MgCd2PClI2 (Pm) by DFT-PBEsol → bulk modulus 21 GPa
HfTiAu2 (P4mm) by MACE-MPA-0 (machine-learned potential) → bulk modulus 168 GPa
SrLaAg2P2 (P-3m1) by DFT-HSE06 → bulk modulus 71 GPa
Ba2HfTiRh2As4 (C222) by PET-OMAD-S (machine-learned potential) → bulk modulus 68 GPa
ordered Mg0.25Cd0.75Se0.25S0.25Te0.5 (Pm, monoclinic) by DFT-PBEsol → bulk modulus 46 GPa
ZnGa4As4S (R3m) by PET-OMAD-S (machine-learned potential) → bulk modulus 65 GPa
antifluorite Na2Se (Fm-3m) by PET-OMAD-S (machine-learned potential) → bulk modulus 23 GPa
LiAlSe2 (lithium aluminum diselenide) (P-3m1, trigonal) by DFT-PBEsol → bulk modulus 54 GPa
Zr2N2O (I4/mmm, tetragonal) by DFT-r2SCAN → bulk modulus 157 GPa
LiCd2GaO4 (I-42m, tetragonal) by MACE-MPA-0 (machine-learned potential) → bulk modulus 78 GPa
Zn2SnS4 (I-42m, tetragonal) by DFT (LDA) → bulk modulus 47 GPa
Cs2AgCl7 (I4/mmm) by DFT (LDA) → bulk modulus 27 GPa
Na2LaBiTe4 (P2/m, monoclinic) by DFT-PBEsol → bulk modulus 29 GPa
TaNb3 (P4/nmm) by SevenNet-0 (machine-learned potential) → bulk modulus 181 GPa
ScPt2Zn3 (P6/mmm, hexagonal) by DFT-PBEsol → bulk modulus 149 GPa
ScPdCu (Cmcm, orthorhombic) by PET-OMat-S (machine-learned potential) → bulk modulus 111 GPa
ordered AgInTe0.5Se1.5 (C2, monoclinic) by DFT-PBEsol → bulk modulus 51 GPa
Ti5Ru3 (P4/mmm, tetragonal) by MACE-MPA-0 (machine-learned potential) → bulk modulus 189 GPa
BeCN2 (I-4m2, tetragonal) by DFT-PBEsol → bulk modulus 123 GPa
MgHfPtZn (F-43m) by HSE12s → bulk modulus 129 GPa
TaW3Nb2 (Cmm2, orthorhombic) by PET-MAD-S 1.6 (machine-learned potential) → bulk modulus 163 GPa
Ni5SbTe2 (I4/mmm) by rVV10 → bulk modulus 50 GPa
AcAg2BSe2S2 (C2) by DFT-PBEsol → bulk modulus 70 GPa
CrAg5 (Cmmm) by DFT-r2SCAN → bulk modulus 99 GPa
LaLuSi2O7 (C2) by MACE-MPA-0 (machine-learned potential) → bulk modulus 130 GPa
Ba2Pd3Ga (Pmm2, orthorhombic) by DFT-PBEsol → bulk modulus 57 GPa
RuGe2Al6 (P-62m, hexagonal) by PET-OMat-S (machine-learned potential) → bulk modulus 82 GPa
In5P2AsBi2 (R3m) by MACE-MPA-0 (machine-learned potential) → bulk modulus 46 GPa
Au2NiAg3In2 (C222, orthorhombic) by DFT-PBEsol → bulk modulus 129 GPa
chalcopyrite BeSnAs2 by DFT-r2SCAN → bulk modulus 68 GPa
GaAl2BSb4 (Pm, monoclinic) by DFT-HSE06 → bulk modulus 63 GPa
ZrNbFe2 (P4/mmm, tetragonal) by DFT-PBEsol → bulk modulus 189 GPa